Calculated properties

PET-OMat-S (machine-learned potential) run on Sr2CuAl (R3m, No. 160), on the lattice of Sr2PtAl (remark: without LO-TO splitting) finished: maximum zone-center phonon frequency (no LO-TO splitting) = 248 1/cm
PET-OMat-S (machine-learned potential) run on Cd6S2SeTe3 (P3m1) (remark: without LO-TO splitting) finished: maximum zone-center phonon frequency (no LO-TO splitting) = 264 1/cm